First-principles data

We ran r2SCAN+rVV10 on FeW<sub>18</sub>S<sub>35</sub> in P3m1, #156 and found that its density ρ is 7.71 g/cm^3, its decomposition energy (negative if stable) is 51 meV/atom and its atomization energy per atom is 5.72 eV per atom.
When YOs<sub>3</sub>Be<sub>2</sub>Al<sub>6</sub> in P6/mmm, #191 is calculated with DFT (r2SCAN), the density ρ is 8.02 g/cm^3, the decomposition energy (negative if stable) is 182 meV/atom, the atomization energy per atom is 5.20 eV per atom and the electronic DOS g(E<sub>F</sub>) is 0.25 per eV per atom.
When Be<sub>2</sub>Si<sub>2</sub>C<sub>3</sub> in P4<sub>2</sub>/nmc, #137 is calculated with r2SCAN+rVV10, the density ρ is 2.98 g/cm^3, the decomposition energy (negative if stable) is 133 meV/atom and the atomization energy per atom is 5.97 eV per atom.
When InGaAs<sub>2</sub> in I-42d, #122 is calculated with DFT (r2SCAN), the density ρ is 5.45 g/cm^3, the decomposition energy (negative if stable) is 9 meV/atom and the atomization energy per atom is 3.15 eV per atom.
We ran r2SCAN+rVV10 on HgCdP4 in P21/c and found that its density ρ is 5.25 g/cm^3, its decomposition energy (negative if stable) is 43 meV/atom and its atomization energy per atom is 2.78 eV per atom.
When RbYS<sub>2</sub> in R-3m, #166 is calculated with DFT (r2SCAN), the density ρ is 3.61 g/cm^3, the decomposition energy (negative if stable) is -200 meV/atom and the atomization energy per atom is 4.85 eV per atom.
When Ti<sub>6</sub>PoS<sub>14</sub> in R-3, #148 is calculated with HSE06+D3, the density ρ is 3.57 g/cm^3 and the decomposition energy (negative if stable) is 89 meV/atom.
We ran DFT (r2SCAN) on Mn<sub>2</sub>Pt<sub>2</sub>SbSe in P-4m2, #115 and found that its density ρ is 9.91 g/cm^3, its decomposition energy (negative if stable) is 225 meV/atom, its atomization energy per atom is 4.31 eV per atom and its electronic DOS g(E<sub>F</sub>) is 0.20 per eV per atom.
When HfNb<sub>2</sub>O<sub>6</sub> in P4<sub>2</sub>/mnm, #136 is calculated with DFT (r2SCAN), the density ρ is 7.01 g/cm^3, the decomposition energy (negative if stable) is 79 meV/atom and the atomization energy per atom is 7.08 eV per atom.
When Ba<sub>3</sub>ZrTi<sub>2</sub>N<sub>6</sub> in Pmmn, #59 is calculated with DFT (r2SCAN), the density ρ is 5.66 g/cm^3, the decomposition energy (negative if stable) is 11 meV/atom and the atomization energy per atom is 5.68 eV per atom.
When Li2Ba2SrCaSi2N6 in C2/c is calculated with DFT (r2SCAN), the density ρ is 4.47 g/cm^3, the decomposition energy (negative if stable) is 29 meV/atom and the atomization energy per atom is 4.61 eV per atom.
When ZnFe2(SeO3)4 in Pc is calculated with r2SCAN+U, the density ρ is 4.26 g/cm^3 and the decomposition energy (negative if stable) is 1 meV/atom.
When InTe in Cmcm is calculated with r2SCAN+rVV10, the density ρ is 6.46 g/cm^3, the decomposition energy (negative if stable) is 106 meV/atom, the atomization energy per atom is 2.91 eV per atom and the electronic DOS g(E<sub>F</sub>) is 0.30 per eV per atom. In experiments on InTe (I4/mcm), the density is 6.29 g/cm³ (298 K).
When Cd2Al4Cr3Te12 in P-3m1 is calculated with r2SCAN+rVV10, the density ρ is 5.68 g/cm^3, the decomposition energy (negative if stable) is 59 meV/atom, the atomization energy per atom is 3.27 eV per atom and the electronic DOS g(E<sub>F</sub>) is 0.18 per eV per atom.
When RbZr<sub>2</sub>Ir<sub>3</sub>Pd<sub>2</sub>Al<sub>2</sub>As<sub>2</sub> in P6<sub>3</sub>/mmc, #194 is calculated with DFT (r2SCAN), the density ρ is 9.21 g/cm^3, the decomposition energy (negative if stable) is 29 meV/atom, the atomization energy per atom is 5.47 eV per atom and the electronic DOS g(E<sub>F</sub>) is 0.27 per eV per atom.
When Rh3Pd2Be3 in P4/mmm is calculated with DFT (LDA), the density ρ is 10.18 g/cm^3 and the electronic DOS g(E<sub>F</sub>) is 0.71 per eV per atom.
We ran DFT (r2SCAN) on Ag8ZnAl7O16 in R-3m and found that its density ρ is 6.40 g/cm^3, its decomposition energy (negative if stable) is 20 meV/atom, its atomization energy per atom is 4.97 eV per atom and its electronic DOS g(E<sub>F</sub>) is 0.13 per eV per atom.
When AgTiNbO<sub>5</sub> in P2<sub>1</sub>/m, #11 is calculated with DFT (r2SCAN), the density ρ is 4.93 g/cm^3, the decomposition energy (negative if stable) is 22 meV/atom and the atomization energy per atom is 6.06 eV per atom.
We ran r2SCAN+rVV10 on BaHfSe3 in Pnma and found that its density ρ is 6.64 g/cm^3, its decomposition energy (negative if stable) is 28 meV/atom and its atomization energy per atom is 5.32 eV per atom.
When YPd<sub>6</sub>Sn in Fm-3m, #225 is calculated with DFT (r2SCAN), the density ρ is 10.60 g/cm^3, the decomposition energy (negative if stable) is 10 meV/atom, the atomization energy per atom is 4.67 eV per atom and the electronic DOS g(E<sub>F</sub>) is 0.20 per eV per atom.
When Mg<sub>2</sub>AlGe<sub>2</sub>P<sub>5</sub> in I-4, #82 is calculated with DFT (r2SCAN), the density ρ is 2.87 g/cm^3, the decomposition energy (negative if stable) is 12 meV/atom and the atomization energy per atom is 3.63 eV per atom.
We ran DFT-PBEsol on LiZrIrSi in F-43m and found that its density ρ is 9.10 g/cm^3 and its decomposition energy (negative if stable) is 37 meV/atom.
When LiNbO3-type zinc metatitanate in R3c, #161 is calculated with r2SCAN+U, the density ρ is 5.21 g/cm^3 and the decomposition energy (negative if stable) is 37 meV/atom. In experiments on ZnTiO3 (R-3), the density is 5.16 g/cm³.
When AgCuMgSiTe<sub>4</sub> in I-4, #82 is calculated with r2SCAN+rVV10, the density ρ is 5.26 g/cm^3, the decomposition energy (negative if stable) is 19 meV/atom and the atomization energy per atom is 3.31 eV per atom.